With optB88-vdW//r2SCAN+rVV10, we obtain for the reaction [C2H2N3]* + Hf(NMe2)4 → NMe2* + [C2H2N3]Hf(NMe2)3 (Hf(NMe2)4 = tetrakis(dimethylamido)hafnium) at a full inhibitor layer of 1,2,4-triazole (bound by triazole + NH2* → C2H2N3* + NH3; 3.4 per nm²), less one molecule per cell, on a-Si3N4 slab terminated by NH2 (4.3 nm⁻²) and NH (4.3 nm⁻²) (simulation cell cross-section 1.16 nm²) (remark: not checked against measurements; its edge-sharing tetrahedra may be unusually reactive; one patch of a glass that a learned potential made; the slab has a lower form) a ΔE‡ relative to the separated reactants of 0.49 eV, an Ea from the adsorbed state of 1.94 eV, a reaction energy before product desorption, relative to the separated reactants of -1.75 eV and a reaction energy from the separated reactants to the separated products of -0.75 eV.
With r2SCAN-D4//PBE0-D3(BJ), we obtain for the gas-phase reaction TiCp2Me2 + H2O → TiCp2Me(OH) + CH4 (remark: not checked against measurements; the barrier from the reactants' complex may be much higher) an enthalpy of activation at 298 K (one step, relative to separated reactants) of 63.5 kJ mol⁻¹.
With scalar-relativistic r2SCAN, we obtain for an isolated pair of neutral Se and I atoms (lowest electronic state found, the interaction energy over the bare nuclei's repulsion) (remark: not checked against measurements) a ratio of the interatomic potential to the unscreened nuclear Coulomb repulsion at 0.3 Å of 0.123, a ratio of the interatomic potential to the unscreened nuclear Coulomb repulsion at 0.35 Å of 0.0973, a ratio of the interatomic potential to the unscreened nuclear Coulomb repulsion at 0.4 Å of 0.0778, a ratio of the interatomic potential to the unscreened nuclear Coulomb repulsion at 0.45 Å of 0.0616, a ratio of the interatomic potential to the unscreened nuclear Coulomb repulsion at 0.5 Å of 0.0499 and a ratio of the interatomic potential to the unscreened nuclear Coulomb repulsion at 0.6 Å of 0.0342.
Calculations on the Si adatom on Si-terminated FeB-type HfSi(110) (top atoms shifted to the lowest form found in the cut's own cell) with DFT-PBEsol (remark: the same calculation in r2SCAN missed its lab check on pure metals' adatoms; a lower path may exist) yield an activation energy for migration along [001] of 0.72 eV, a sum of formation and migration energies for diffusion along [001], stoichiometric composition at 300 °C of 0.94 eV, a migration energy perpendicular to [001] of 1.42 eV and a ΔEf + ΔEm for diffusive transport perpendicular to [001], stoichiometric crystal at 300 °C of 1.65 eV.
With ωB97X-D3(BJ), we obtain for gaseous ReO(OH) (name: hydroxooxorhenium) an E_ZPE of 0.430 eV.
Calculations on Si-site P at the (101) twin boundary in NiSi (MnP structure type) (1.01 nm² per solute atom) with RPBE (remark: not checked against measurements) yield an energy of the solute at its most stable segregation site minus that on a substitutional site in bulk NiSi of -0.19 eV.
Calculations on an O atom (bonded to 1 In, 1 Ga and 2 Zn; to 1 In, 1 Ga and 1 Zn without the defect; 3.94 Å from the defect) at interstitial H (charge +1; as a hydroxyl; nearest metals Zn at 2.5 Å, In at 2.6 Å, Zn at 2.6 Å, Ga at 2.7 Å and Zn at 2.9 Å) in low-density amorphous InGaZnO4 (5.53 g/cm³) with LAK on r2SCAN geometries (remark: such values missed their lab check; a learned potential made the glass; the structure isn't a minimum in HSE06; includes a lasting rearrangement of the glass) yield a C_Q(¹⁷O) of 3.94 MHz.
Calculations on germanium-doped Hf0.5Zr0.5O2 in the polar Pca2_1 phase, Ge on 6.25% of cation sites (film orientation (001), 0% biaxial strain, Hf15Zr15Ge2O64 simulation cell, one quasi-random structure) with DFT-r2SCAN (remark: not checked against measurements) yield a lattice parameter a of 5.302 Å, a b-axis lattice constant of 5.028 Å and a unit-cell edge c of 5.065 Å.
Calculations on amorphous In-Ga-Zn-O (In:Ga:Zn = 4:1:1) with DFT-r2SCAN (remark: a learned potential made the glass) yield a 4-fold coordinated In fraction of 4 %, a 5-fold coordinated In fraction of 40 %, a 6-fold coordinated In fraction of 54 % and a 7-fold coordinated In fraction of 1 %.
With rev-vdW-DF2, we obtain for the band of the bend of OH bonded to Si (2 modes per cell) at the reacting site after the step O-H* + Si(nPr)Cl3 → O-SiCl3* + C3H8 on OH-terminated α-cristobalite SiO2(101) with 4.9 single Si-OH groups per nm² (supercell cross-section 1.6 nm²) (remark: such values missed their lab check in r2SCAN+rVV10; the product may have lower forms; less sure, as it couples to atoms that were held) an intensity-weighted ⟨ν̃_harm⟩ of 859 1/cm.
Calculations on a C atom (bonded to 2 H and 2 C; one of 2 alike) of intact adsorbed trimethyl(pyrrolidino)silane on Ru(0001), with a quarter layer of O in hcp hollows (2×2) (coverage 0.99 per nm²) with PBEsol ΔSCF on r2SCAN+rVV10 geometries (remark: its lab check passed, but had no case like this) yield a C 1s core-level binding energy relative to EF (calibrated against one experimental peak) of 284.59 eV.
With one-shot HSE06 on r2SCAN+rVV10 orbitals and geometries, we obtain for an isolated slab with 8 metal-atom layers built from bulk P21/c Hf0.5Zr0.5O2 in the (110) orientation (Hf/Zr in alternate layers, double-sided adsorption, 3 H2O per side, cell area 38 Å²) (remark: not checked against measurements; sensitive to the arrangement of H; the k-mesh can miss a band edge) a depth of the bulk conduction band minimum below the higher of the two surface vacuum levels of 1.45 eV and an electron affinity from the bulk CBM at the surface with the lower vacuum level of 1.34 eV.